HSE06 run on HfW2N [P4/nmm, tetragonal] finished: calculated band gap = 0.00 eV
HISS run on Cu2HgSiS4 [I-42m] finished: calculated band gap = 2.25 eV